orthorhombic-phase Hf0.5Zr0.5O2 layer contacted on both sides by W(001), with oxygen added at 6.0 atoms nm⁻², interstitial O (3.0 Å into the electrode from the electrode's outer plane that the polarization points towards; nearest its centre are O at 0.0 Å, W at 2.0 Å and W at 2.0 Å) in a stack by PBEsol on r2SCAN geometries (remark: atoms' shifts narrowly missed their lab check; one small model of the interface; the stack has a lower, rebuilt form) -> initial-state ΔBE(W 4f) due to the defect (avg. of 2 atoms, 2.0 Å from defect center) 0.23 eV, change in initial-state W 4f binding energy caused by the defect at one atom 2.1 Å from its centre 0.38 eV, change in initial-state W 4f binding energy caused by the defect at one atom 2.2 Å from its centre 0.39 eV, initial-state ΔBE(W 4f) due to the defect (avg. of 2 atoms, 2.5 Å from defect center) 0.22 eV, defect-induced W 4f core-level binding energy shift (initial-state approximation, mean of 3 atoms at 3.5 Å from the defect centre, lower-valued of 2 groups there) 0.02 eV, defect-induced W 4f core-level binding energy shift (initial-state approximation, single atom at 3.5 Å from the defect centre, higher-valued of 2 groups there) 0.07 eV
amorphous HfO2 on single-layer WSe2, Se vacancy (charge -2; 1.6 Å into the monolayer WSe2 from the interface; nearest its centre are W at 2.4 Å, W at 2.6 Å and W at 2.6 Å) in a stack by PBEsol on HSE06+D3(BJ) geometries (remark: atoms' shifts narrowly missed their lab check; one small model of the interface) -> change in initial-state W 4f binding energy caused by the defect at one atom 2.4 Å from its centre -0.92 eV, defect-induced initial-state W 4f binding-energy shift for one atom 2.6 Å from the defect center (lower-valued of 2 site types at that distance) -1.18 eV, defect-induced W 4f core-level binding energy shift (initial-state approximation, single atom at 2.6 Å from the defect centre, higher-valued of 2 groups there) -0.93 eV, change in initial-state Se 3d binding energy caused by the defect at one atom 3.0 Å from its centre -0.68 eV, change in initial-state Se 3d binding energy caused by the defect at one atom 3.1 Å from its centre -0.62 eV, initial-state ΔBE(Se 3d) due to the defect (avg. of 2 atoms, 3.2 Å from defect center) -0.58 eV